| Formula | Space group | System | Method | Remark | Result |
|---|---|---|---|---|---|
| one Nb atom on free-standing monolayer 1T-HfSe2 with two Se vacancies, one in each face and as close as they can be | - | - | RPBE on r2SCAN+rVV10 geometries | the same calculation in r2SCAN+rVV10 missed its lab check; the empty opening is metastable | binding energy at the most stable site, relative to the free atom (positive = bound) 4.61 eV; energy at the penetration transition state, referenced to the free atom -3.19 eV; energy change from an adatom on the pristine sheet to the most stable site -0.59 eV; relative energy of the pass-through transition state (zero: adatom on pristine sheet) 0.84 eV |
| pristine amorphous Al$_2$O$_3$ surface | - | ligand transfer O* + COCl2 → O-COCl* + Cl*, which hands Cl to a top Al atom (originally bonded to 3 O), 1.11 nm² cell | rev-vdW-DF2//r2SCAN+rVV10 | not checked against measurements; one patch of a glass that a learned potential made; the ligand ends on another atom | energy of the product relative to the separated reactants -2.03 eV |
| ferroelectric LiNbO3 | R3c | Ag on Li's site | r2SCAN | - | d$_{NN}$(Ag–O) at q = 0 2.18 Å; Ag off-site displacement, q = 0 0.46 Å |
| amorphous Ga-Zn mixed oxide with a molar Ga-to-Zn ratio of 1:1 | - | O atom (neighbours Ga at 1.80 Å (which has 4 O), Ga at 1.89 Å (5 O), Zn at 1.99 Å (5 O); 2.7 Å from the defect) at interstitial H (charge -1; as H on metal; nearest metals Ga at 1.6 Å, Ga at 2.5 Å, Zn at 2.7 Å, Ga at 2.8 Å and Zn at 3.0 Å) | HSE06 ΔSCF on r2SCAN geometries | not checked against measurements; a learned potential made the glass; usually not the lowest form at this charge; includes a lasting rearrangement of the glass; without the cell's charged background, about 0.2 eV higher per unit of positive charge | XPS chemical shift ΔE$_b$ of the O 1s level relative to its mean in the defect-free film -0.73 eV |
| bare β-Ga2O3(010) | - | C atom (in C6H16NSi; bonded to 3 H and C; one of 4 alike) of reacted SiH3(NiPr2) (split into C6H16NSi (on Ga and O) and H (on Ga)), coverage 0.73 per nm² | r2SCAN ΔSCF on r2SCAN+rVV10 geometries | not checked against measurements; the surface is metastable, as it has a lower form; other products may be lower | ΔE$_B$(C 1s) relative to C coordinated by 3 H and one C in SiH$_3$(NiPr$_2$) gas 0.48 eV; initial-state contribution to the C 1s core-level shift relative to C bonded to 3 H and C in gas-phase SiH$_3$(NiPr$_2$) 1.38 eV; ΔBE_final-state(C 1s) vs. C bonded to 3 H and C in SiH$_3$(NiPr$_2$)(g) -0.90 eV |
| reaction NiCp(NO)(g) + 2 SiH4(g) → NiSi2(s) + 1/2 CpH(g) + 5/4 C2H4(g) + NH3(g) + H2O(g) | - | - | ωB97M(2) with measured sublimation enthalpies and rev-vdW-DF2's formation energy of the solid | the same calculation in ωB97M-V missed its lab check | Δ$_r$H(298 K) -4.10 eV |
| uncovered (0001) face of cobalt | - | C atom (bonded to H and 2 C, and to Co of the surface; C-C 1.43 to 1.44 Å, C-surface Co 2.02 Å; one of 2 alike) of intact adsorbed PhSH, coverage 1.19 per nm² | r2SCAN ΔSCF on r2SCAN+rVV10 geometries | its lab check passed, but had no case like this; at best metastable, as a reacted form is lower | binding energy of the C 1s photoemission line (zero at the Fermi level, calibrated using one measured line) 284.34 eV |
| HfC (hafnium(IV) carbide) | Fm$\bar{3}$m | palladium diffusion by exchange with a vacancy, on C's site, paired with a vacancy of C | optB86b-vdW on r2SCAN geometries | the same calculation in r2SCAN missed its lab check | activation energy of diffusion at a fixed vacancy concentration 3.44 eV |